First-principles data

Compound & Case & Method & Remark & Result \\
\hline
BPSG (Si$_{28}$B$_6$P$_4$O$_{75}$ model, Si:B:P = 14:3:2) & one He atom & r2SCAN on r2SCAN+rVV10 geometries & not checked against measurements; the glass is a bond-switching model & incorporation energy at the lowest-energy site (relative to the isolated gas species, negative if bound, median of 5 supercells) 0.00 eV \\
compacted SiO$_2$ glass & one N2 molecule & rev-vdW-DF2 on r2SCAN+rVV10 geometries & not checked against measurements; the glass is a bond-switching model & incorporation energy at the lowest-energy site (relative to the isolated gas species, negative if bound, median of 5 supercells) 0.06 eV \\
OSG network (SiCOH) of composition Si$_{32}$C$_{16}$O$_{48}$H$_{32}$ whose bridging units are 25% CH$_2$ & one CO2 molecule & r2SCAN+rVV10 & not checked against measurements; the glass is a bond-switching model & incorporation energy at the lowest-energy site (relative to the isolated gas species, negative if bound, median of 5 supercells) -0.44 eV; energy of solution from the free gas into the most stable site, zero-point energy included (negative if bound, median of 5 simulation cells) -0.42 eV \\
amorphous hydrogenated silicon carbide (a-SiC:H) containing 42 at.% hydrogen (Si$_{40}$C$_{44}$H$_{60}$ model) & one H2 molecule & r2SCAN+rVV10 & not checked against measurements; the glass is a bond-switching model & incorporation energy at the lowest-energy site (relative to the isolated gas species, negative if bound, median of 5 supercells) -0.11 eV; energy of solution from the free gas into the most stable site, zero-point energy included (negative if bound, median of 5 simulation cells) -0.04 eV \\